Relaxed structures from a DFT study of interstitial Ti at the perfect 60° dislocation in Si (Fd-3m)

They can include metastable forms and reference structures, such as a clean host or a free molecule. Learned potentials proposed many of the starting structures, and made any amorphous part.

The defect in the dipole's cell (Si576Ti, net moment 2 μB), relaxed in r2SCAN:
577
Lattice="18.2425 -18.9558 -1.0481 21.6862 18.9558 0.6063 0 0 15.3992" pbc="T T T"
Si 23.828 -0.403 -0.184
Si 25.967 0.442 -0.197
Si 17.627 -2.761 -0.061
Si 19.819 -16.193 0.003
Si 22.106 -15.397 0.019
Si 22.261 -5.924 0.049
Si 15.477 -3.596 0.007
Si 22.107 -3.559 -0.034
Si 24.315 -2.74 -0.015
Si 15.491 -15.428 0.064
Si 15.645 -13.078 0.134
Si 22.276 -13.03 0.07
Si 24.549 -12.27 0.111
Si 17.849 -12.244 0.087
Si 17.893 -9.886 0.106
Si 24.594 -9.875 0.108
Si 20.104 -9.082 0.081
Si 13.499 -6.831 0.145
Si 20.049 -6.719 0.05
Si 26.841 -6.652 0.122
Si 15.641 -5.948 0.087
Si 29.092 -3.311 0.139
Si 11.295 -3.178 0.143
Si 13.542 -9.149 0.174
Si 26.85 -9.078 0.167
Si 29.093 -5.765 0.185
Si 11.345 -9.886 0.34
Si 10.889 -0.93 0.331
Si 31.53 -2.644 0.35
Si 9.124 -6.141 0.484
Si 38.805 -0.423 0.517
Si 32.231 -0.336 0.458
Si 34.498 0.4 0.544
Si 6.908 -6.777 0.608
Si 9.139 -3.856 0.589
Si 34.962 2.732 0.714
Si 4.981 -2.743 0.754
Si 30.806 3.837 0.902
Si 33.035 6.762 0.875
Si 5.43 -0.408 0.968
Si 7.706 0.309 1.038
Si 1.15 0.419 0.974
Si 30.819 6.124 1.003
Si 8.399 2.618 1.133
Si 28.594 9.874 1.149
Si 29.054 0.91 1.153
Si 28.648 3.16 1.333
Si 10.841 3.286 1.342
Si 10.841 5.739 1.296
Si 26.438 6.822 1.336
Si 13.085 9.053 1.314
Si 26.395 9.14 1.308
Si 24.293 13.073 1.347
Si 17.677 5.908 1.432
Si 24.297 5.937 1.396
Si 13.094 6.628 1.359
Si 19.888 6.706 1.43
Si 19.834 9.069 1.399
Si 15.339 9.856 1.372
Si 22.044 9.88 1.375
Si 22.088 12.241 1.393
Si 15.382 12.251 1.368
Si 17.658 13.007 1.412
Si 24.445 15.426 1.415
Si 15.623 2.722 1.495
Si 22.31 2.746 1.543
Si 17.831 3.543 1.514
Si 24.458 3.584 1.478
Si 17.821 15.373 1.463
Si 20.105 16.191 1.47
Si 13.975 -0.459 1.674
Si 20.541 -0.414 1.725
Si 16.115 0.386 1.662
Si 22.718 0.404 1.732
Si 27.189 -0.296 1.751
Si 18.761 -15.393 1.945
Si 18.756 -3.567 1.88
Si 25.544 -3.499 1.942
Si 14.374 -2.809 1.926
Si 20.941 -2.761 1.868
Si 16.528 -16.235 1.97
Si 18.934 -13.033 2.001
Si 21.172 -12.233 1.996
Si 21.221 -9.866 2.006
Si 16.797 -9.095 2.036
Si 23.459 -9.079 2.022
Si 16.738 -6.742 2.012
Si 23.42 -6.7 1.985
Si 18.922 -5.927 1.967
Si 25.654 -5.885 2.022
Si 12.361 -3.907 2.047
Si 27.784 -2.612 1.999
Si 14.583 -12.261 2.067
Si 14.614 -9.924 2.095
Si 27.973 -9.926 2.11
Si 30.225 -6.627 2.135
Si 12.434 -6.189 2.123
Si 32.513 -5.889 2.244
Si 10.24 -9.169 2.306
Si 32.631 -3.504 2.284
Si 34.976 -2.771 2.347
Si 31.174 0.706 2.281
Si 10.229 -6.867 2.367
Si 35.508 -0.443 2.446
Si 8.118 -2.95 2.548
Si 37.772 0.385 2.458
Si 5.858 -5.958 2.554
Si 5.93 -3.631 2.649
Si 33.966 3.608 2.658
Si 10.844 -0.898 2.776
Si 31.763 2.931 2.769
Si 34.064 5.939 2.772
Si 2.187 -0.393 2.9
Si 4.475 0.409 2.937
Si 8.566 -0.669 2.958
Si 4.948 2.746 2.993
Si 29.724 6.824 2.98
Si 29.7 9.128 3.039
Si 7.297 3.465 3.059
Si 7.42 5.856 3.092
Si 27.554 6.052 3.24
Si 9.709 6.595 3.197
Si 11.96 9.896 3.22
Si 25.304 9.941 3.225
Si 12.15 2.621 3.322
Si 14.286 5.872 3.305
Si 16.52 6.687 3.344
Si 23.19 6.729 3.318
Si 16.479 9.067 3.307
Si 23.133 9.084 3.294
Si 18.718 9.852 3.324
Si 18.767 12.219 3.334
Si 25.337 12.268 3.258
Si 21.004 13.031 3.33
Si 25.565 2.796 3.416
Si 14.397 3.49 3.384
Si 21.175 3.556 3.446
Si 27.652 3.727 3.361
Si 21.007 5.914 3.362
Si 21.176 15.394 3.389
Si 23.421 16.226 3.371
Si 12.689 0.303 3.502
Si 18.993 2.745 3.461
Si 17.223 -0.425 3.63
Si 19.387 0.399 3.622
Si 23.926 -0.392 3.679
Si 26.093 0.485 3.676
Si 22.109 -3.554 3.814
Si 17.635 -2.767 3.795
Si 24.325 -2.74 3.837
Si 19.82 -16.19 3.862
Si 15.475 -15.428 3.905
Si 22.103 -15.39 3.872
Si 22.274 -13.025 3.919
Si 17.847 -12.245 3.935
Si 20.104 -9.081 3.929
Si 20.051 -6.717 3.896
Si 15.64 -5.955 3.941
Si 22.264 -5.921 3.896
Si 15.487 -3.601 3.851
Si 11.217 -2.999 3.856
Si 15.639 -13.075 3.971
Si 24.547 -12.266 3.958
Si 17.892 -9.886 3.954
Si 24.593 -9.874 3.956
Si 26.848 -9.079 4.015
Si 13.512 -6.871 4.049
Si 26.837 -6.654 3.97
Si 29.087 -5.769 4.031
Si 29.077 -3.319 3.981
Si 13.546 -9.182 4.054
Si 11.343 -9.91 4.199
Si 31.498 -2.649 4.193
Si 32.06 -0.314 4.226
Si 9.134 -6.097 4.318
Si 34.396 0.411 4.315
Si 6.919 -6.755 4.445
Si 9.131 -3.798 4.411
Si 38.806 -0.427 4.37
Si 34.937 2.729 4.548
Si 5.006 -2.744 4.622
Si 33.026 6.735 4.738
Si 1.132 0.425 4.819
Si 30.822 3.778 4.782
Si 5.533 -0.42 4.859
Si 30.812 6.079 4.868
Si 7.878 0.289 4.975
Si 8.432 2.625 4.992
Si 28.599 9.892 4.984
Si 10.848 5.744 5.15
Si 26.425 6.864 5.126
Si 26.391 9.174 5.125
Si 10.856 3.294 5.199
Si 24.298 5.944 5.237
Si 13.098 6.63 5.21
Si 13.086 9.055 5.165
Si 15.341 9.854 5.225
Si 22.045 9.879 5.227
Si 15.385 12.246 5.225
Si 22.09 12.241 5.247
Si 24.3 13.068 5.21
Si 15.613 2.722 5.343
Si 28.727 2.99 5.311
Si 24.45 3.589 5.325
Si 17.674 5.904 5.283
Si 19.887 6.702 5.284
Si 19.835 9.066 5.251
Si 17.659 13.005 5.262
Si 17.824 15.37 5.311
Si 24.461 15.423 5.282
Si 20.104 16.187 5.327
Si 22.304 2.753 5.382
Si 17.828 3.537 5.365
Si 13.844 -0.504 5.497
Si 16.011 0.374 5.497
Si 22.717 0.41 5.548
Si 20.553 -0.414 5.556
Si 18.761 -3.57 5.733
Si 20.944 -2.76 5.718
Si 27.245 -0.329 5.667
Si 16.507 -16.218 5.826
Si 18.751 -15.387 5.798
Si 21.172 -12.233 5.848
Si 23.416 -6.703 5.835
Si 18.93 -5.927 5.818
Si 12.289 -3.737 5.81
Si 25.539 -3.511 5.795
Si 14.377 -2.811 5.763
Si 18.934 -13.03 5.852
Si 14.603 -12.277 5.923
Si 21.22 -9.866 5.856
Si 16.803 -9.092 5.887
Si 23.458 -9.083 5.872
Si 16.746 -6.738 5.862
Si 12.385 -6.062 5.938
Si 25.65 -5.894 5.875
Si 27.785 -2.647 5.858
Si 14.632 -9.95 5.955
Si 27.972 -9.923 5.96
Si 30.221 -6.625 5.984
Si 10.24 -9.144 6.143
Si 32.505 -5.881 6.092
Si 32.617 -3.489 6.134
Si 10.22 -6.841 6.205
Si 34.962 -2.785 6.189
Si 35.492 -0.459 6.19
Si 37.759 0.401 6.293
Si 31.388 0.633 6.259
Si 5.877 -5.956 6.408
Si 8.181 -2.951 6.42
Si 29.096 0.882 6.359
Si 5.975 -3.625 6.512
Si 34.017 3.596 6.531
Si 31.828 2.917 6.648
Si 34.088 5.929 6.628
Si 2.169 -0.389 6.728
Si 4.437 0.421 6.746
Si 4.954 2.751 6.835
Si 29.71 6.85 6.814
Si 8.766 -0.727 6.916
Si 7.3 3.48 6.899
Si 7.42 5.866 6.937
Si 29.701 9.151 6.877
Si 9.708 6.601 7.045
Si 27.569 3.899 7.115
Si 27.502 6.181 7.051
Si 23.14 9.086 7.144
Si 11.959 9.898 7.07
Si 25.324 9.914 7.086
Si 25.356 12.252 7.115
Si 12.151 2.589 7.18
Si 25.562 2.794 7.249
Si 14.392 3.479 7.237
Si 14.282 5.863 7.157
Si 21.017 5.913 7.213
Si 16.516 6.68 7.195
Si 23.2 6.732 7.168
Si 16.477 9.059 7.158
Si 18.715 9.848 7.174
Si 18.764 12.215 7.184
Si 20.999 13.026 7.181
Si 21.169 15.388 7.24
Si 23.406 16.229 7.215
Si 18.999 2.746 7.311
Si 21.184 3.553 7.3
Si 17.223 -0.419 7.445
Si 12.752 0.276 7.425
Si 23.827 -0.401 7.515
Si 19.4 0.399 7.453
Si 25.967 0.443 7.498
Si 17.627 -2.761 7.638
Si 19.832 -16.191 7.705
Si 22.113 -15.394 7.719
Si 20.052 -6.714 7.749
Si 22.263 -5.921 7.748
Si 15.477 -3.596 7.706
Si 22.107 -3.557 7.665
Si 24.315 -2.738 7.684
Si 15.509 -15.403 7.795
Si 15.66 -13.06 7.835
Si 22.28 -13.028 7.769
Si 24.551 -12.269 7.81
Si 17.861 -12.23 7.788
Si 17.899 -9.876 7.805
Si 24.594 -9.876 7.807
Si 20.109 -9.075 7.781
Si 13.498 -6.829 7.844
Si 26.837 -6.658 7.821
Si 15.641 -5.948 7.785
Si 29.083 -3.326 7.842
Si 11.295 -3.179 7.842
Si 13.542 -9.147 7.871
Si 26.848 -9.082 7.867
Si 29.085 -5.776 7.885
Si 11.342 -9.878 8.039
Si 10.89 -0.931 8.03
Si 31.511 -2.659 8.073
Si 9.125 -6.142 8.181
Si 32.23 -0.375 8.186
Si 38.807 -0.425 8.208
Si 34.573 0.329 8.153
Si 6.909 -6.781 8.303
Si 9.139 -3.856 8.287
Si 35.002 2.733 8.416
Si 4.981 -2.744 8.454
Si 30.788 3.844 8.586
Si 33.024 6.769 8.559
Si 5.429 -0.409 8.668
Si 7.705 0.309 8.737
Si 1.148 0.423 8.669
Si 30.81 6.13 8.702
Si 29.005 0.939 8.78
Si 8.399 2.618 8.832
Si 28.595 9.869 8.84
Si 28.627 3.183 9.026
Si 10.841 3.285 9.041
Si 10.84 5.737 8.995
Si 26.44 6.819 9.034
Si 13.083 9.05 9.013
Si 26.396 9.138 9.006
Si 24.294 13.071 9.048
Si 17.677 5.907 9.131
Si 24.298 5.937 9.093
Si 13.092 6.626 9.058
Si 19.889 6.705 9.13
Si 19.835 9.068 9.099
Si 15.338 9.85 9.072
Si 22.044 9.878 9.075
Si 15.379 12.241 9.069
Si 22.088 12.238 9.094
Si 17.652 13.004 9.107
Si 24.446 15.424 9.118
Si 15.623 2.722 9.194
Si 22.315 2.747 9.241
Si 17.832 3.543 9.214
Si 24.465 3.585 9.172
Si 17.819 15.369 9.158
Si 20.099 16.191 9.176
Si 13.975 -0.459 9.373
Si 20.544 -0.412 9.426
Si 16.115 0.386 9.362
Si 22.722 0.406 9.433
Si 27.186 -0.3 9.45
Si 18.783 -15.378 9.643
Si 18.757 -3.564 9.58
Si 25.541 -3.498 9.642
Si 14.375 -2.808 9.626
Si 20.942 -2.758 9.568
Si 16.567 -16.227 9.671
Si 18.947 -13.021 9.7
Si 21.181 -12.225 9.695
Si 21.226 -9.86 9.705
Si 16.802 -9.087 9.736
Si 23.462 -9.075 9.722
Si 16.739 -6.736 9.711
Si 23.421 -6.697 9.685
Si 18.925 -5.923 9.667
Si 25.654 -5.885 9.722
Si 12.361 -3.906 9.746
Si 27.782 -2.616 9.699
Si 14.601 -12.243 9.766
Si 14.616 -9.908 9.795
Si 27.969 -9.932 9.81
Si 30.216 -6.641 9.834
Si 12.434 -6.188 9.822
Si 32.502 -5.909 9.943
Si 10.237 -9.164 10.005
Si 32.62 -3.533 9.984
Si 34.954 -2.797 10.034
Si 31.039 0.709 10.021
Si 10.228 -6.863 10.066
Si 35.593 -0.508 10.136
Si 37.801 0.4 10.148
Si 8.119 -2.951 10.247
Ti 33.522 1.205 10.178
Si 5.859 -5.961 10.252
Si 5.931 -3.634 10.347
Si 33.932 3.695 10.364
Si 10.843 -0.899 10.476
Si 31.66 3.017 10.526
Si 34.064 6.006 10.474
Si 2.184 -0.392 10.597
Si 4.472 0.41 10.636
Si 8.565 -0.67 10.658
Si 4.953 2.746 10.693
Si 29.717 6.83 10.68
Si 29.697 9.134 10.737
Si 7.298 3.464 10.759
Si 7.42 5.854 10.792
Si 27.551 6.051 10.943
Si 9.707 6.591 10.896
Si 11.956 9.887 10.92
Si 25.306 9.938 10.925
Si 12.149 2.621 11.021
Si 14.285 5.87 11.005
Si 16.52 6.685 11.044
Si 23.192 6.728 11.018
Si 16.478 9.064 11.007
Si 23.135 9.083 10.993
Si 18.716 9.853 11.023
Si 18.763 12.22 11.032
Si 25.338 12.265 10.958
Si 21.002 13.029 11.029
Si 25.564 2.798 11.116
Si 14.396 3.489 11.083
Si 21.179 3.557 11.146
Si 27.652 3.725 11.073
Si 21.009 5.915 11.062
Si 21.175 15.391 11.087
Si 23.419 16.226 11.07
Si 12.689 0.303 11.201
Si 18.996 2.746 11.16
Si 17.224 -0.423 11.329
Si 19.388 0.4 11.322
Si 23.934 -0.389 11.381
Si 26.103 0.49 11.381
Si 22.111 -3.55 11.515
Si 17.635 -2.765 11.495
Si 24.326 -2.738 11.538
Si 19.832 -16.187 11.559
Si 15.487 -15.398 11.571
Si 22.11 -15.387 11.571
Si 22.277 -13.023 11.619
Si 17.86 -12.231 11.632
Si 20.109 -9.074 11.628
Si 20.054 -6.711 11.596
Si 15.641 -5.952 11.642
Si 22.266 -5.917 11.596
Si 15.488 -3.599 11.552
Si 11.217 -2.999 11.556
Si 15.654 -13.054 11.67
Si 24.548 -12.266 11.658
Si 17.898 -9.876 11.654
Si 24.592 -9.876 11.656
Si 26.845 -9.084 11.715
Si 26.832 -6.662 11.669
Si 29.077 -5.783 11.73
Si 29.067 -3.338 11.676
Si 13.548 -9.175 11.756
Si 13.512 -6.866 11.75
Si 11.341 -9.894 11.901
Si 31.471 -2.662 11.866
Si 32.026 -0.342 11.902
Si 9.134 -6.097 12.019
Si 6.918 -6.754 12.145
Si 9.131 -3.798 12.111
Si 38.813 -0.431 12.061
Si 34.552 0.339 12.141
Si 34.968 2.726 12.236
Si 5.006 -2.745 12.32
Si 1.133 0.43 12.516
Si 30.784 3.825 12.541
Si 33.017 6.753 12.453
Si 5.53 -0.42 12.557
Si 30.798 6.117 12.582
Si 7.875 0.288 12.675
Si 8.431 2.623 12.693
Si 28.598 9.893 12.686
Si 10.846 5.742 12.85
Si 26.426 6.86 12.832
Si 26.392 9.171 12.828
Si 10.855 3.293 12.899
Si 24.298 5.944 12.939
Si 13.096 6.628 12.91
Si 13.084 9.05 12.864
Si 15.339 9.848 12.925
Si 22.045 9.878 12.926
Si 15.381 12.237 12.923
Si 22.09 12.24 12.944
Si 24.3 13.068 12.908
Si 15.613 2.722 13.042
Si 28.708 2.979 13.035
Si 24.452 3.588 13.029
Si 17.674 5.904 12.983
Si 19.887 6.703 12.983
Si 19.834 9.068 12.95
Si 17.652 13.003 12.96
Si 17.819 15.367 13.001
Si 24.461 15.423 12.979
Si 20.096 16.188 13.017
Si 22.305 2.753 13.084
Si 17.829 3.537 13.065
Si 13.844 -0.503 13.197
Si 16.011 0.375 13.197
Si 22.72 0.41 13.248
Si 20.555 -0.413 13.256
Si 18.761 -3.569 13.433
Si 20.944 -2.76 13.419
Si 27.259 -0.32 13.376
Si 16.502 -16.216 13.497
Si 18.749 -15.388 13.485
Si 18.933 -13.031 13.55
Si 21.172 -12.233 13.546
Si 23.417 -6.703 13.536
Si 18.931 -5.927 13.518
Si 12.29 -3.736 13.51
Si 25.541 -3.509 13.496
Si 14.377 -2.81 13.464
Si 14.604 -12.274 13.621
Si 21.22 -9.866 13.556
Si 16.804 -9.091 13.587
Si 23.458 -9.082 13.572
Si 16.747 -6.738 13.563
Si 12.386 -6.06 13.64
Si 25.651 -5.892 13.575
Si 27.788 -2.644 13.556
Si 14.633 -9.948 13.656
Si 27.972 -9.923 13.66
Si 30.22 -6.627 13.682
Si 10.239 -9.141 13.85
Si 32.503 -5.88 13.784
Si 32.613 -3.488 13.812
Si 10.219 -6.838 13.907
Si 34.962 -2.797 13.885
Si 31.393 0.642 13.926
Si 35.531 -0.484 14.049
Si 37.78 0.398 13.987
Si 5.877 -5.956 14.108
Si 8.18 -2.951 14.121
Si 29.11 0.877 14.104
Si 5.975 -3.625 14.211
Si 34.016 3.603 14.207
Si 31.832 2.921 14.35
Si 34.087 5.934 14.326
Si 2.166 -0.389 14.426
Si 4.435 0.421 14.446
Si 4.953 2.751 14.535
Si 29.704 6.865 14.532
Si 8.766 -0.727 14.615
Si 7.3 3.48 14.6
Si 7.42 5.865 14.638
Si 29.697 9.163 14.585
Si 9.708 6.6 14.745
Si 27.566 3.89 14.84
Si 27.502 6.175 14.759
Si 23.14 9.086 14.844
Si 11.959 9.897 14.769
Si 25.323 9.915 14.786
Si 25.355 12.253 14.813
Si 12.151 2.59 14.88
Si 14.393 3.479 14.937
Si 14.282 5.863 14.857
Si 21.016 5.913 14.912
Si 16.516 6.68 14.895
Si 23.2 6.732 14.869
Si 16.477 9.059 14.858
Si 18.714 9.851 14.873
Si 18.763 12.218 14.882
Si 20.999 13.027 14.877
Si 21.167 15.389 14.931
Si 23.405 16.23 14.91
Si 18.999 2.746 15.011
Si 25.556 2.792 14.959
Si 21.183 3.553 14.999
Si 17.222 -0.419 15.145
Si 12.752 0.277 15.125
Si 19.399 0.399 15.152
